First-principles data

Formula & Space group & System & Method & Remark & Result \\
\hline
5-cation-layer free-standing (111) slab of cubic P$\bar{4}$3m ZrO$_{2}$ & - & at -1.5% biaxial strain, bare, held to its symmetry & r²SCAN on r²SCAN+rVV10 geometries & not checked against measurements & energy of the corresponding bulk at the same strain with respect to unstrained monoclinic (P21/c) bulk 128.2 meV per cation \\
a-InGaZnO$_{4}$ & - & In atom (bonded to 6 O; 3.90 Å from the defect) at an O vacancy holding two H (charge 0; as two H on metals; the missing O was bonded to 1 Ga and 3 Zn; nearest metals Zn at 1.7 Å, Zn at 1.9 Å, Zn at 2.5 Å, Ga at 3.1 Å and In at 3.4 Å) & r2SCAN meta-GGA & such values missed their lab check, which had only other elements; a learned potential made the glass & ¹¹⁵In NMR quadrupolar coupling parameter C_Q 143 MHz; η$_{Q}$ 0.74 \\
HfNi$_{3}$ & R$\bar{3}$m & relaxed using the r2SCAN functional & r²SCAN with spin–orbit coupling + Boltzmann transport with a constant mean free path & the same calculation in r2SCAN missed its lab check; the mean Hall coefficient's sign depends on the scattering that is assumed; so anisotropic that a polycrystal's value can lie far from the mean & 295 K ordinary Hall coeff. (low field, B along a, − for electrons, + for holes) -12.5 ×10⁻¹⁰ m³/C; R$_{H}$ (ordinary, B → 0, B ∥ c, T = 295 K, negative if electron-like) 17.5 ×10⁻¹⁰ m³/C; orientation-averaged normal Hall coefficient at 295 K (low field, negative for n-type conduction) -2.51 ×10⁻¹⁰ m³/C \\
P42/nmc tetragonal HfO$_{2}$, Gd on 6.25% of cation sites, compensating O vacancies on 1.56% of O sites & - & polar-phase (111) in-plane lattice, ε$_{∥}$ = 0%, this phase in its lowest-energy epitaxial orientation, single quasirandom Hf$_{30}$Gd$_{2}$O$_{63}$ supercell & r2SCAN meta-GGA & the same calculation in r2SCAN+rVV10 missed its lab check; the tetragonal cell is distorted, and is tetragonal only on average & ε$_{r}$^S (static, mean) 30.3; static ε^S$_{33}$ in the film frame, fourfold axis at ~55° to the film normal 28.7; smallest principal component of the clamped static dielectric tensor 21.2; ε$_{2}$^S (static, ε$_{1}$^S ≤ ε$_{2}$^S ≤ ε$_{3}$^S, principal values) 30.4; maximum principal static dielectric constant, strain-clamped 39.3 \\
clean (110) facet of Mo & - & reaction Mo(MeCp)(CO)2(NO) → O* + C8H7MoNO2* (Mo(MeCp)(CO)2(NO) = dicarbonyl(methylcyclopentadienyl)(nitrosyl)molybdenum) at a full inhibitor layer of (dimethylamino)trimethylsilane (bound by SiMe3(NMe2) → SiC5H14N* + ½ H2; 2.0 per nm²), surface cell area 1.54 nm² & r²SCAN+rVV10 & not checked against measurements; the inhibitors move aside, over an unknown barrier & energy change of reaction from isolated reactants to adsorbed products -7.21 eV \\
one Y atom on free-standing graphene with a V$_{1}$ defect (single C vacancy) & - & activated state for permeation through the membrane & r²SCAN+rVV10 & - & distance from the sheet's mid-plane 0.13 Å; q$_{Bader}$(Y) 1.99 e; minimum Y–C distance 2.24 Å; deformation energy of the sheet 8.21 eV \\
gas-phase dissociative ionization e⁻ + GaH3(OMe2) → GaH2(OMe2)⁺ + H + 2 e⁻ & - & - & CCSD(T)//ωB97X-D3(BJ) & not checked against measurements & thermochemical threshold E$_{th}$(0 K) 9.00 eV \\
free pair of neutral cobalt and zinc atoms & - & lowest-energy state found, with respect to the isolated atoms & scalar-relativistic CCSD(T) & not checked against measurements & two-body interaction energy at 1.4 Å separation 15.15 eV; two-body interaction energy at 1.5 Å separation 9.777 eV; two-body interaction energy at 1.6 Å separation 6.283 eV; two-body interaction energy at 1.8 Å separation 2.501 eV; two-body interaction energy at 2 Å separation 0.928 eV; two-body interaction energy at 2.2 Å separation 0.349 eV \\
β-silicon carbide & - & interstitial Ti atom, at the global minimum of its migration energy profile & HSE06 hybrid DFT & not checked against measurements & relaxation volume ΔV$_{rel}$ of the +4 charge state, Fermi energy at the valence band edge 16.3 Å^3; relaxation volume at charge +4, Fermi level at the bottom of the conduction band 14.7 Å^3 \\
O⁻ + PCl⁺ ion-pair channel of gas-phase POCl under electron impact & - & - & CCSD(T)//ωB97X-D3(BJ) & not checked against measurements & thermochemical threshold E$_{th}$(0 K) 14.28 eV \\
GaN (0001) face covered with adsorbed hydrogen & - & reaction InCH3(g) + H* → InH(CH3)* (insertion in a surface bond) at a surface Ga atom, three out of four top-layer atoms carry H, 1.05 nm² simulation cell & rev-vdW-DF2//r²SCAN+rVV10 & not checked against measurements & E$_{a}$ (relative to the adsorbed state) 1.56 eV; transition state energy with respect to the isolated reactants -0.43 eV \\
tungsten carbide (WC) & P$\bar{6}$m2 & freestanding 1.09-nm-diameter nanowire oriented along the [2$\bar{1}$$\bar{1}$0] direction, 26 atoms/cell, cell formula W$_{13}$C$_{13}$ & RPBE on rescaled r²SCAN geometries & functionals differ widely on its moments; its moments gain little, and may vanish with more k-points; another spin state competes & N(E$_{F}$) 0.425 states/(eV atom) \\
a Si dangling bond (backed by three N) with P in place of the Si near the interface of Si3N4 on the polar faces of GaN & - & 1.0 Å into the amorphous Si3N4 from interface 2, the N face, (000-1), of GaN against Si3N4 & HSE06 hybrid DFT & one site in one model; a metastable level; this method missed its lab check & thermodynamic charge transition level ε(+1/0) referenced to the GaN valence band maximum 1.40 eV \\
reaction RuO$_{2}$(OH)(g) + e⁻ → RuO$_{2}$(g) + OH⁺(g) + 2e⁻ & - & - & r²SCAN-D4//ωB97X-D3(BJ) & not checked against measurements & thermochemical threshold E$_{th}$(0 K) 16.77 eV \\
reaction Ir(acac)3(g) + 45/4 O2(g) → Ir(s) + 9 CO2(g) + 6 CO(g) + 6 H2(g) + 9/2 H2O(g) & - & acac: acetylacetonate & ωB97M-V with measured sublimation enthalpies & this method missed its lab check & ΔH_298K for the reaction -42.27 eV \\
gas-phase dissociative ionization e⁻ + MeOH → CH3 + OH⁺ + 2 e⁻ & - & parent molecule: methanol & CCSD(T)//ωB97X-D3(BJ) & - & thermochemical threshold E$_{th}$(0 K) 16.78 eV \\